{"compound": "amorphous SiO₂ with a surface fluorine density of 4.1 nm⁻²", "system": "Cl atom (in CH3AlCl; bonded to Al) of reacted AlMe2Cl (split into CH3AlCl (on O) and CH3 (on Si)), surface concentration Γ = 0.69 nm⁻²", "method": "PBEsol ΔSCF on r²SCAN+rVV10 geometries", "remark": "not checked against measurements; one small patch, and a learned potential made the glass; the surface is metastable, as it has a lower form; other products may be lower", "core-level Cl 2p3/2 binding-energy shift (relative to Cl bonded to Al in gaseous AlMe2Cl) [eV]": -0.50}
{"compound": "amorphous Al₂O₃ with a surface fluorine density of 7.2 nm⁻²", "system": "Cl atom (bonded to Zr; one of 3 alike) of intact adsorbed ZrCl4, surface concentration Γ = 0.90 nm⁻²", "method": "HSE06 ΔSCF on r²SCAN+rVV10 geometries", "remark": "not checked against measurements; one small patch, and a learned potential made the glass; the surface is metastable, as it has a lower form; a bond of the surface opens", "Cl 2p3/2 binding energy minus that of Cl bonded to Zr in gaseous ZrCl₄ [eV]": -1.13}
{"compound": "F-terminated Si(100)-(2×1) (one F per dimer atom)", "system": "Cl atom (in CH3AlCl; bonded to Al) of reacted AlMe2Cl (split into CH3AlClF (with F from the slab, on F) and CH3 (on Si)), surface concentration Γ = 0.85 nm⁻²", "method": "PBEsol ΔSCF on r²SCAN+rVV10 geometries", "remark": "not checked against measurements; other products may be lower", "core-level Cl 2p3/2 binding-energy shift (relative to Cl bonded to Al in gaseous AlMe2Cl) [eV]": -0.47}
{"compound": "bare a-InGaZnO₄ surface", "system": "Cl atom (bonded to Zr, and to Zn of the surface) of intact adsorbed ZrCl4, surface concentration Γ = 0.86 nm⁻²", "method": "r²SCAN ΔSCF on r²SCAN+rVV10 geometries", "remark": "not checked against measurements; one small patch, and a learned potential made the glass", "Cl 2p3/2 binding energy minus that of Cl bonded to Zr in gaseous ZrCl₄ [eV]": -1.03, "initial-state term of ΔE_B(Cl 2p3/2) relative to Cl attached to Zr in ZrCl₄ gas [eV]": 0.14, "final-state effect on the Cl 2p3/2 core-electron binding energy shift from Cl bonded to Zr in gaseous ZrCl₄ [eV]": -1.17}
{"compound": "bare NiSi (010) substrate (Pnma axes, b < a, c)", "system": "Cl atom (bonded to Si of the surface) of reacted HCl (split into Cl (on Si) and H (on Si)), surface concentration Γ = 0.89 nm⁻²", "method": "RPBE ΔSCF on r²SCAN+rVV10 geometries", "remark": "not checked against measurements; the thin slab distorts; the surface is metastable, as it has a lower form; other products may be lower", "Cl 2p3/2 core-level shift (CLS) from Cl bound to H in gas-phase HCl after conversion to the vacuum scale by adding the adsorbate-free surface's work function [eV]": -4.21}
{"compound": "adsorbate-free Ir (111) facet", "system": "Cl atom (bonded to Al) of intact adsorbed AlCl3, surface concentration Γ = 0.98 nm⁻²", "method": "RPBE ΔSCF on r²SCAN+rVV10 geometries", "remark": "not checked against measurements", "Cl 2p3/2 core-level shift (CLS) from Cl bound to Al in gas-phase AlCl₃ after conversion to the vacuum scale by adding the adsorbate-free surface's work function [eV]": -2.77}
{"compound": "adsorbate-free Cu (111) facet", "system": "Cl atom (bonded to Zn, and to Cu of the surface; one of 2 alike) of intact adsorbed ZnCl2, surface concentration Γ = 1.14 nm⁻²", "method": "PBEsol ΔSCF on r²SCAN+rVV10 geometries", "remark": "not checked against measurements; at best metastable, as a reacted form is lower", "Cl 2p3/2 core-level shift (CLS) from Cl bound to Zn in gas-phase ZnCl₂ after conversion to the vacuum scale by adding the adsorbate-free surface's work function [eV]": -3.21}
{"compound": "clean β-Ga₂O₃(010) surface", "system": "Cl atom (in Cl3Hf; bonded to Hf, and to Ga of the surface; one of 2 alike) of the adsorbed product of the step HfCl4 → HfCl3* + Cl*, surface concentration Γ = 0.73 nm⁻²", "method": "r²SCAN ΔSCF on r²SCAN+rVV10 geometries", "remark": "not checked against measurements; the surface is metastable, as it has a lower form; the product may have lower forms", "Cl 2p3/2 binding energy minus that of Cl bonded to Hf in gaseous HfCl₄ [eV]": -0.82, "initial-state term of ΔE_B(Cl 2p3/2) relative to Cl attached to Hf in HfCl₄ gas [eV]": 0.45, "final-state effect on the Cl 2p3/2 core-electron binding energy shift from Cl bonded to Hf in gaseous HfCl₄ [eV]": -1.27}
{"compound": "(0001) face of ruthenium with 25% of its hcp hollows filled by oxygen in a 2×2 superstructure", "system": "Cl atom (in BCl2; bonded to B, and to Ru of the surface) of reacted BCl3 (split into BCl2 (on O and Ru) and Cl (on Ru)), surface concentration Γ = 0.99 nm⁻²", "method": "r²SCAN ΔSCF on r²SCAN+rVV10 geometries", "remark": "not checked against measurements; other products may be lower", "Cl 2p3/2 core-level shift (CLS) from Cl bound to B in gas-phase BCl₃ after conversion to the vacuum scale by adding the adsorbate-free surface's work function [eV]": -2.15, "Cl 2p3/2 initial-state shift vs. B-bound Cl in BCl₃(g), adsorbate-free surface work function added [eV]": 0.61, "Cl 2p3/2 core-level shift minus its initial-state part, both relative to Cl bonded to B in gas-phase BCl₃ and with the adsorbate-free surface work function added [eV]": -2.76}
{"compound": "pristine AlN(101̄0)", "system": "Cl atom (bonded to Al of the surface) of reacted HCl (split into Cl (on Al) and H (on N)), surface concentration Γ = 1.08 nm⁻²", "method": "HSE06 ΔSCF on r²SCAN+rVV10 geometries", "remark": "not checked against measurements; other products may be lower", "Cl 2p3/2 binding energy minus that of Cl bonded to H in gaseous HCl [eV]": -4.07}
{"compound": "NH₂- and NH-covered beta-phase Si₃N₄(0001) (6.0 and 6.0 per nm², respectively)", "system": "Cl atom (in Cl4H2NSi2; bonded to Si; Cl-Si 2.09 Å) of the adsorbed product of the step N-Si(SiCl3)Cl2* + NH3 → N-Si(SiCl3)Cl(NH2)* + HCl (earlier: Si2Cl6 binds at N-H and loses Cl as HCl; SiCl3 = trichlorosilyl), surface concentration Γ = 0.67 nm⁻²", "method": "HSE06 ΔSCF on r²SCAN+rVV10 geometries", "remark": "not checked against measurements; the product may have lower forms", "Cl 2p3/2 binding energy minus that of Cl bonded to Si in gaseous Si₂Cl₆ [eV]": -2.70}
{"compound": "adsorbate-free Al (111) facet", "system": "Cl atom (bonded to Al of the surface) of reacted SiH2Cl2 (split into ClH2Si (on Al) and Cl (on Al)), surface concentration Γ = 0.91 nm⁻²", "method": "r²SCAN ΔSCF on r²SCAN+rVV10 geometries", "remark": "not checked against measurements; other products may be lower", "Cl 2p3/2 core-level shift (CLS) from Cl bound to Si in gas-phase SiH₂Cl₂ after conversion to the vacuum scale by adding the adsorbate-free surface's work function [eV]": -4.13, "Cl 2p3/2 initial-state shift vs. Si-bound Cl in SiH₂Cl₂(g), adsorbate-free surface work function added [eV]": -1.30, "Cl 2p3/2 core-level shift minus its initial-state part, both relative to Cl bonded to Si in gas-phase SiH₂Cl₂ and with the adsorbate-free surface work function added [eV]": -2.83}
{"compound": "pristine RuAl(110)", "system": "Cl atom (in ClSi; bonded to Si) of reacted SiH2Cl2 (split into ClSi (on Ru), 2 × H (on Ru) and Cl (on Al and Ru)), surface concentration Γ = 1.00 nm⁻²", "method": "PBEsol ΔSCF on r²SCAN+rVV10 geometries", "remark": "not checked against measurements; other products may be lower", "Cl 2p3/2 core-level shift (CLS) from Cl bound to Si in gas-phase SiH₂Cl₂ after conversion to the vacuum scale by adding the adsorbate-free surface's work function [eV]": -2.48}
{"compound": "Mo(110)-(2×1)-O (θ = 1/2, 3-fold hollow sites)", "system": "Cl atom (bonded to Ta; Cl-Ta 2.30 Å) of intact adsorbed TaCl5, surface concentration Γ = 0.89 nm⁻²", "method": "PBEsol ΔSCF on r²SCAN+rVV10 geometries", "remark": "not checked against measurements; at best metastable, as a reacted form is lower; a charge-transfer final state, so the main line may lie higher", "core-level shift (CLS) of Cl 2p3/2, after addition of the surface's pre-adsorption work function, with respect to Cl bonded to Ta and 2.27 Å from its heavy neighbour in the free TaCl₅ molecule [eV]": -2.34}
{"compound": "bare (0001)-oriented slab of hexagonal La₂O₃", "system": "Cl atom (bonded to 3 La of the surface) of the adsorbed product of the step HfCl4 → HfCl3* + Cl*, surface concentration Γ = 0.83 nm⁻²", "method": "HSE06 ΔSCF on r²SCAN+rVV10 geometries", "remark": "not checked against measurements; the product may have lower forms; a little less sure, as it converged slowly", "Cl 2p3/2 binding energy minus that of Cl bonded to Hf in gaseous HfCl₄ [eV]": -3.68}
{"compound": "clean (1̄11) face of ZrO₂ in the monoclinic phase", "system": "Cl atom (bonded to 2 Zr of the surface) of reacted SiHCl3 (split into Cl2HSi (on O and Zr) and Cl (on Zr)), surface concentration Γ = 0.75 nm⁻²", "method": "PBEsol ΔSCF on r²SCAN+rVV10 geometries", "remark": "not checked against measurements; other products may be lower", "Cl 2p3/2 binding energy minus that of Cl bonded to Si in gaseous SiHCl₃ [eV]": -3.19}
{"compound": "hydroxylated (1̄11) surface of monoclinic HfO₂ with 2.3 terminal and 2.3 bridging OH groups per nm²", "system": "Cl atom (in Cl4Mo; bonded to Mo, and to Hf of the surface; Cl-Mo 2.61 Å, Cl-surface Hf 2.57 Å) of the adsorbed product of the step O-H* + MoCl5 → O-MoCl4* + HCl, surface concentration Γ = 0.76 nm⁻²", "method": "r²SCAN ΔSCF on r²SCAN+rVV10 geometries", "remark": "not checked against measurements; the product may have lower forms", "Cl 2p3/2 binding energy minus that of Cl bonded to H in gaseous HCl [eV]": -4.02, "initial-state term of ΔE_B(Cl 2p3/2) relative to Cl attached to H in HCl gas [eV]": -1.19, "final-state effect on the Cl 2p3/2 core-electron binding energy shift from Cl bonded to H in gaseous HCl [eV]": -2.83}
{"compound": "adsorbate-free Co (0001) facet", "system": "Cl atom (bonded to Hf, and to Co of the surface; one of 2 alike) of intact adsorbed HfCl4, surface concentration Γ = 1.19 nm⁻²", "method": "RPBE ΔSCF on r²SCAN+rVV10 geometries", "remark": "not checked against measurements", "Cl 2p3/2 core-level shift (CLS) from Cl bound to Hf in gas-phase HfCl₄ after conversion to the vacuum scale by adding the adsorbate-free surface's work function [eV]": -2.67}
{"compound": "pristine GaN(101̄0)", "system": "Cl atom (in ClH2Si; bonded to Si, and to Ga of the surface) of reacted SiH2Cl2 (split into ClH2Si (on Ga and N) and Cl (on Ga)), surface concentration Γ = 1.01 nm⁻²", "method": "HSE06 ΔSCF on r²SCAN+rVV10 geometries", "remark": "not checked against measurements; other products may be lower", "Cl 2p3/2 binding energy minus that of Cl bonded to Si in gaseous SiH₂Cl₂ [eV]": -1.35}
{"compound": "adsorbate-free Rh (111) facet", "system": "Cl atom (bonded to Nb, and to 2 Rh of the surface; one of 2 alike) of intact adsorbed NbCl5, surface concentration Γ = 1.01 nm⁻²", "method": "r²SCAN ΔSCF on r²SCAN+rVV10 geometries", "remark": "not checked against measurements; at best metastable, as a reacted form is lower", "core-level shift (CLS) of Cl 2p3/2, after addition of the surface's pre-adsorption work function, with respect to Cl bonded to Nb and 2.32 Å from its heavy neighbour in the free NbCl₅ molecule [eV]": -1.69, "initial-state part of the Cl 2p3/2 shift (relative to Cl bonded to Nb in gaseous NbCl5, 2.32 Å from its heavy neighbour, after adding the adsorbate-free surface's work function) [eV]": 0.90, "final-state (screening) part of the Cl 2p3/2 shift (relative to Cl bonded to Nb in gaseous NbCl5, 2.32 Å from its heavy neighbour, after adding the adsorbate-free surface's work function) [eV]": -2.59}
{"compound": "adsorbate-free Ge(100) with buckled Ge-Ge dimers in a p(2×2) arrangement", "system": "Cl atom (bonded to Ge of the surface) of the adsorbed product of the step MoO2Cl2 → MoO2Cl* + Cl*, surface concentration Γ = 0.78 nm⁻²", "method": "r²SCAN ΔSCF on r²SCAN+rVV10 geometries", "remark": "not checked against measurements; the product may have lower forms", "Cl 2p3/2 binding energy minus that of Cl bonded to Mo in gaseous MoO₂Cl₂ [eV]": -3.53, "initial-state term of ΔE_B(Cl 2p3/2) relative to Cl attached to Mo in MoO₂Cl₂ gas [eV]": -1.46, "final-state effect on the Cl 2p3/2 core-electron binding energy shift from Cl bonded to Mo in gaseous MoO₂Cl₂ [eV]": -2.07}
{"compound": "bare TiN(100)", "system": "Cl atom (in Cl2HSi; bonded to Si, and to Ti of the surface; one of 2 alike) of reacted SiHCl3 (split into Cl2HSi (on Ti) and Cl (on Ti)), coverage 0.86 per nm²", "method": "PBEsol ΔSCF on r²SCAN+rVV10 geometries", "remark": "not checked against measurements; other products may be lower", "Cl 2p3/2 core-level shift (CLS) from Cl bound to Si in gas-phase SiHCl₃ after conversion to the vacuum scale by adding the adsorbate-free surface's work function [eV]": -3.97}